Computed values

Formula; Symmetry; Case; Theory; Remark; Result
Rb3LiAg2Bi2; Pm; -; DFT-PBEsol; -; "hole mass (harmonic mean over directions) 1.408 m_e; shear modulus (Hill average) 5.64 GPa; Young's modulus (Hill average) 15.15 GPa; Poisson's ratio (Hill average) 0.343; longitudinal speed of sound in a polycrystal 2.110 km/s"
fcc argon; -; biaxial ε∥ = +1.6%, (111) plane; SCAN+rVV10; doubtful; hole mass (harmonic mean over directions) 2.326 m_e
C₂Cl₄N₃P; Cmcm; biaxial ε∥ = +1%, (001) plane; rVV10; -; "hole mass (harmonic mean over directions) 1.819 m_e; energy relative to the unstrained cell 0.473 meV/atom; mean in-plane stress, positive in tension 0.381 GPa"
Pb2Mg6Se4Te3S; Fmm2; -3% biaxial strain in the (001) plane; DFT-PBEsol; doubtful; hole mass (harmonic mean over directions) 0.681 m_e
orthorhombic tridymite (silicon(IV) oxide); C222₁; +3.6% shear, axes [001] and [100]; GLLB-SC; doubtful; hole mass (harmonic mean over directions) 2.788 m_e
Ba₃SSe₂; Immm; -; DFT-r2SCAN; -; hole mass (harmonic mean over directions) 0.565 m_e
carbon ditelluride; P4₂/mnm; -; LAK; -; hole mass (harmonic mean over directions) 0.469 m_e
Mg₂CuGaSe₄; I4̄; at p = 6 GPa; GLLB-SC; -; hole mass (harmonic mean over directions) 0.509 m_e
Cr₂OSBr₂; Pmmn; -; TM; -; "hole mass (harmonic mean over directions) 0.908 m_e; largest spin moment on one atom 2.982 μB"
LaYO₂Te; I4mm; biaxial ε∥ = -1.6%, (001) plane; DFT-r2SCAN; -; "hole mass (harmonic mean over directions) 0.479 m_e; energy relative to the unstrained cell 6.410 meV/atom; mean in-plane stress, positive in tension -3.158 GPa"
Ba₄Zr₃O₁₀; I4/mmm; at p = 8 GPa; GAM; doubtful; hole mass (harmonic mean over directions) 1.641 m_e
BiAsSe₃; P2₁/m; -; DFT-PBEsol; -; hole mass (harmonic mean over directions) 0.522 m_e
H6SeSBr2; R3m; -; rev-vdW-DF2; doubtful; hole mass (harmonic mean over directions) 0.776 m_e
CdCr₂GeO₆; R3; -; DFT-PBEsol; doubtful; hole mass (harmonic mean over directions) 2.999 m_e
lead metastannate; R3̄; at p = 10 GPa; vdW-DF2; doubtful: it relaxed to a cell whose proportions differ from the given one's by over 8%; hole mass (harmonic mean over directions) 1.571 m_e
MgZn₄Se₄Te; Imm2; -; DFT-PBEsol; -; hole mass (harmonic mean over directions) 0.277 m_e